Crystal	Symmetry	Case	Method	Remark	Result
amorphous indium gallium zinc oxide with an atomic ratio of In:Ga:Zn = 5:1:6	-	O atom (bonded to 1 In, 1 Ga and 2 Zn at 1.90 to 2.12 Å), defect-free, quenched sample 2	r2SCAN	such values missed their lab check; a learned potential made the glass	nuclear quadrupole coupling constant C_Q of ¹⁷O -1.25 MHz; η (EFG) 0.49
gas-phase reaction Al(CH3CH(CH3)O)(N(CH3)2)2 → Al(CH3CH(CH2)O)(N(CH3)2) + HN(CH3)2	-	-	optB88-vdW//PBE0-D3(BJ)	not checked against measurements	heat of reaction, ΔH, at 298 K 170.2 kJ mol⁻¹
hydroxylated (0001) surface of α-Al2O3 with a bridging OH density of 15.3 nm⁻²	-	reaction O-H* + HfI4 → O-HfI3* + HI (first ligand exchange), 1.37 nm² cell	rev-vdW-DF2//r²SCAN+rVV10	r2SCAN+rVV10 missed its lab check on barriers; a lower path may exist	apparent barrier referenced to separated reactants -0.94 eV; E_b,rev referenced to the adsorbed products 0.80 eV
C	Fd-3m	in tension along [110], other stresses relaxed	r2SCAN	-	spacing of the C-C neighbours stretched most by the load at 0% strain in tension 1.541 Å; spacing of the C-C neighbours stretched most by the load at 1% strain in tension 1.550 Å; spacing of the C-C neighbours stretched most by the load at 2.5% strain in tension 1.565 Å; spacing of the C-C neighbours stretched most by the load at 5% strain in tension 1.590 Å; spacing of the C-C neighbours stretched most by the load at 7.5% strain in tension 1.616 Å; spacing of the C-C neighbours stretched most by the load at 10% strain in tension 1.643 Å
aqueous cleavage of the Si-O bond of Si(OH)2-O in the ring Si(OH)2O(SiH2O)3 (a cluster model of SiO2) by water	-	3 further explicit waters, in pure water, associative path	PBE0-D3(BJ)/SMD//B3LYP-D4	this method missed its lab check	Δ‡G at 25 °C (greatest increase from the reactants or any preceding local minimum) 84.3 kJ mol⁻¹; base-10 logarithm of the per-bond Eyring rate (s⁻¹) in neat water at 25 °C -2.0
ferroelectric orthorhombic HfO2	-	interstitial C atom, in the lowest form on its migration path	r2SCAN	a rival form or path lies close; not checked against measurements	P_min (q = +4, E_F at VBM), lowest principal value of the elastic dipole tensor P_ij (P > 0 for expansion) 8.2 eV; second-largest principal value of the elastic dipole tensor P_ij at q = +4 with the Fermi level at the valence band edge (positive sign for expansion) 21.0 eV; largest elastic dipole eigenvalue at charge +4, Fermi energy at the valence-band maximum (positive if the lattice expands) 26.0 eV
chlorine-terminated Si(111) surface	-	reaction GeH4(g) + Cl* → GeH3* + HCl(g) (exchange with a surface group; the two bonds swap partners) at a surface Si atom, 1.15 nm² cell	r²SCAN+rVV10	-	saddle-point distance R(Ge···Si) of the bond formed in the reaction 2.90 Å; saddle-point distance R(H···Cl) of the bond formed in the reaction 1.80 Å; TS bond length of the scissile Ge-H bond 1.76 Å; TS bond length of the scissile Si-Cl bond 3.14 Å; lower bound for the imaginary frequency ν‡ at the saddle point 640 cm^-1
low-k organosilicate glass (SiCOH) with a 2:3 CH3:Si ratio (Si27C18O45H54 supercell)	-	reaction Si-O + HF → Si-F + H-O of one molecule with one Si-O bond, at one 1.61 Å bond picked as typical, with the attacked Si bonded to 4 O, and the leaving O to 2 Si at an angle of 145° to the bond	r²SCAN+rVV10	barely checked against measurements; the glass is a bond-switching model; probably about 0.2 eV too low, to judge by coupled cluster on molecules; the highest of 2 saddles	transition-state energy relative to the gas-phase molecule and pristine glass 0.88 eV; activation energy relative to the molecule's lowest-energy state next to the bond 1.36 eV
InGaZnO4 quenched into the amorphous state at 3 K ps⁻¹	-	In atom (bonded to 6 O; 3.92 Å from the defect) at an O vacancy (charge +2; the missing O was bonded to 3 In; nearest metals In at 1.9 Å, In at 2.3 Å, In at 2.3 Å, Ga at 3.0 Å and Ga at 3.5 Å)	LAK on r²SCAN geometries	such values missed their lab check, which had only other elements; a learned potential made the glass; the sign means little, as η is near 1	quadrupole coupling constant C_Q of ¹¹⁵In -198 MHz
gaseous TaCl2(OMe)⁻	-	doublet, anion of: dichloro(methoxo)tantalum	PBE0-D3(BJ)//ωB97X-D3(BJ)	-	quartet-state electronic energy with respect to the doublet state 0.08 eV
aqueous cleavage of the Si-O bond of Si(OH)-O at a corner of the cage Si4O6, whose other corners bear H (a cluster model of SiO2) by HF	-	3 further explicit waters, etchant at 1 mol/L, associative path	r²SCAN-D4/SMD//B3LYP-D4	this method missed its lab check	Δ‡G at 25 °C (greatest increase from the reactants or any preceding local minimum) 38.5 kJ mol⁻¹; log10 of the Eyring rate constant per bond (s⁻¹) at 25 °C and 1 M etchant 6.0
adsorbed tungsten cluster of 5 atoms on clean TiN(100)	-	lowest form found, unreacted with the surface	RPBE	the same calculation in r2SCAN+rVV10 missed its lab check; the program warned about an electronic state	island binding energy per atom with respect to well-separated adatoms (> 0 if bound) 2.51 eV; ΔE for detaching one adatom to infinite separation on the surface 3.23 eV; formation energy per atom relative to the bulk metal 2.36 eV; binding energy per atom relative to free atoms (positive = bound) 5.29 eV; binding energy relative to separate adsorbed clusters of 3 and 2 atoms (positive if bound) 4.47 eV
gallium zinc oxide (amorphous, 1 Ga per 1 Zn)	-	Zn atom (bonded to 4 O; 3.67 Å from the defect) at an O vacancy holding two H (charge 0; as two H on metals; the missing O was bonded to 2 Ga and 1 Zn; nearest metals Ga at 1.8 Å, Zn at 1.9 Å, Ga at 2.2 Å, Zn at 3.2 Å and Ga at 3.2 Å)	r2SCAN	not checked against measurements; a learned potential made the glass; with the core hole its sign may differ	initial-state zinc 1s core-electron binding energy minus its mean value in the film without defects -0.51 eV; change in the atom's initial-state Zn 1s binding energy on introducing the defect -0.22 eV
Pca2_1 ZrO2 (111) slab in vacuum (2 cation layers)	-	polar axis c, 1×2 cell, with 1 × (O²⁻ added on the positive face and O²⁻ taken off on the negative face) per 92 Å² cell, faces named by its polarization as cut	r²SCAN+rVV10	not checked against measurements; the film left that phase as it relaxed, and what it became depends on the search	effective CN in cation plane 1, counted from the surface toward which the polarization points 5.6; effective CN in cation plane 2, counted from the surface toward which the polarization points 5.6
the gas-phase ion-pair formation e⁻ + SnMe3(dmae) → SnMe3⁻ + dmae⁺ (rearranged) + e⁻	-	dmae: 2-dimethylaminoethoxo	ωB97M-V//ωB97X-D3(BJ)	not checked against measurements	thermochemical onset at 0 K 6.91 eV
Te interstitial within a freestanding 2H-WTe2 monolayer	-	-	r²SCAN+rVV10	-	favoured charge state q for E_F in the middle of the gap 0.00 e
the gas-phase reaction SiH3(OiPr) → SiH3(OH) + propene	-	-	r²SCAN-D4//PBE0-D3(BJ)	not checked against measurements	ΔrH(298 K) 65.2 kJ mol⁻¹
TiN/a-ZrO2/TiN metal–insulator–metal (MIM) stack with (001) electrode faces	-	interface 2	r2SCAN	one small model of the interface; the same calculation in HSE06 failed its lab check on electron barriers	valence band offset between the electrode Fermi level and the oxide VBM 3.39 eV
La5B2N6	C2/m	r2SCAN structure, axes b < c < a	PBEsol	-	product of bulk resistivity and electron mean free path ρ_0λ (constant λ, conductivity averaged over directions) 59.0 ×10⁻¹⁶ Ω m²
SiMe3Cl adsorbed on fluorinated bixbyite Y2O3(111), with 3.1 bridging F per nm²	-	coverage 0.52 per nm², intact	ωB97M-V//r²SCAN+rVV10	not checked against measurements; at best metastable, as a reacted form is lower in r2SCAN+rVV10	adsorption energy, defined as E(adsorbate/surface) − E(surface) − E(free adsorbate) -0.95 eV
α-quartz SiO2	-	defect pair of a Si monovacancy and C incorporated on the Si sublattice, charge 0, C1 symmetry, local vibrational mode: the highest of 5, in a phonon gap	r2SCAN	may depend on the cell's size and k-points	kinetic energy distribution (KED) fraction for the C atom in the defect 0.32; fraction of the mode's kinetic energy on a nearby O atom 0.26; mode kinetic energy fraction on O at 1.38 Å from the defect's C 0.09; fraction of the mode's kinetic energy on a nearby Si atom 0.03; angle of the mode eigenvector to the crystallographic c axis at the defect's carbon atom 67 degrees
cubic BP	-	Si incorporated on the P sublattice, charge -1, no free-carrier scattering, 1e20 defects/cm³	HSE06 (partly with r²SCAN force constants) + T-matrix and Boltzmann transport	the same calculation in r2SCAN missed its lab check on dopants that give free carriers; the change in the bonds probably reaches beyond the atoms calculated	reduction in lattice thermal conductivity at room temperature 7.4 %; defect contribution to the thermal resistivity at room temperature 0.15 m K/kW
dissociative electron ionisation of an isolated AsClBr2 molecule into AsClBr⁺, atomic bromine and 2 outgoing electrons	-	-	B2GP-PLYP-D3(BJ)//ωB97X-D3(BJ)	not checked against measurements	thermochemical onset at 0 K 11.01 eV
indium gallium oxide (amorphous, 1 In per 5 Ga)	-	Ga atom (bonded to 5 O; 2.36 Å from the defect) at interstitial H (charge +1; as a hydroxyl; nearest metals Ga at 2.4 Å, Ga at 2.5 Å, In at 2.5 Å, Ga at 2.8 Å and Ga at 2.9 Å)	LAK on r²SCAN geometries	such values missed their lab check; a learned potential made the glass	⁷¹Ga quadrupole coupling C_Q (eQV_zz/h) 23.0 MHz
gallium zinc oxide (amorphous, 2 Ga per 1 Zn)	-	O atom (bonded to 3 Ga; 2.68 Å from the defect) at an O vacancy holding one H (charge +1; as H on metal; the missing O was bonded to 3 Ga; nearest metals Ga at 1.8 Å, Ga at 2.0 Å, Ga at 2.3 Å, Zn at 3.2 Å and Ga at 3.3 Å)	r2SCAN	not checked against measurements; a learned potential made the glass; without the cell's charged background, about 0.2 eV higher per unit of positive charge; with the core hole its sign may differ	initial-state oxygen 1s core-electron binding energy minus its mean value in the film without defects 0.35 eV; change in the atom's initial-state O 1s binding energy on introducing the defect 0.08 eV
fluorinated wurtzite ZnO (10-10) surface with an F coverage of 11.9 nm⁻²	-	ligand transfer F* + Al(C2H5)3 → C2H5* + AlF(C2H5)2, which hands C2H5 to a top Zn atom (originally bonded to 4 F and 1 O), 1.34 nm² cell	r²SCAN+rVV10	not checked against measurements; its electronic state is in doubt; the surface is metastable, as it has a lower form	reaction energy from the separated reactants to the adsorbed products, before desorption -2.38 eV; desorption energy of the gaseous reaction product 1.82 eV
gas-phase dissociative ionization e⁻ + Si(NMe2)3(OMe) → Si(NMe2)3⁺ + OCH3 + 2 e⁻	-	-	PBE0-D3(BJ)//ωB97X-D3(BJ)	not checked against measurements	thermochemical onset at 0 K 9.85 eV
TiAl	P4/mmm	P bound to the Ti vacancy, P next to 7 Ti and 5 Al, one Al atom moved from its own site to a site of Ti, including the vacancy's formation, P taken from P2 gas, removed Ti referred to the pure element	r2SCAN	not checked against measurements; run without spin, though r2SCAN would give the crystal moments	solution energy without ZPE correction -1.32 eV; heat of solution with zero-point correction -1.31 eV
α-quartz GeO2	P3121	F on O's site next to interstitial H, in its lowest form at each charge	DD-r²SCAN	the pair may not be bound; not checked against measurements	P_min (q = +2, E_F at VBM), lowest principal value of the elastic dipole tensor P_ij (P > 0 for expansion) -5.3 eV; second-largest principal value of the elastic dipole tensor P_ij at q = +2 with the Fermi level at the valence band edge (positive sign for expansion) -0.5 eV; largest elastic dipole eigenvalue at charge +2, Fermi energy at the valence-band maximum (positive if the lattice expands) 3.2 eV
glassy AlN	-	reaction Al-N + NH3 → Al-NH2 + H-N of one molecule with one Al-N bond, at one 1.9 Å bond picked as typical, with the attacked Al bonded to 4 N, and the leaving N to 4 Al at angles of 112°, 116° and 121° to the bond	r²SCAN+rVV10	a learned potential made the glass; other bonds change too; the attacked bond doesn't fully break	ZPE correction to the barrier measured from the separated reactants (free gas and empty glass) 0.02 eV; ZPE correction to ΔE_rxn (relative to the separated gas molecule and glass) 0.16 eV
O interstitial in amorphous In-Zn-O (In:Zn = 1:2)	-	at a site where it rests at charge 0 as a peroxide ion, with O bonded to In at 2.23 Å, In at 2.32 Å, and O bonded to In at 2.19 Å, In at 2.29 Å, In at 2.41 Å	HSE06 (relaxed in HSE06)	a learned potential made the glass; not checked against measurements, and a related check on crystals missed; one site in one model	correlation energy U -0.66 eV
gas-phase reaction SeH(nPr) → SeH2 + propene	-	-	transition-state theory on ωB97M-V//PBE0-D3(BJ)	not checked against measurements	log10 k∞ (s⁻¹) at 200 °C -16.9; log10 k∞ (s⁻¹) at 300 °C -11.5; log10 k∞ (s⁻¹) at 400 °C -7.7